[GGA-PBEsol] (11-20) MnSb surface (P63/mmc), 8.0-Å-thick slab: magnetization M = 1.6 Bohr magnetons per atom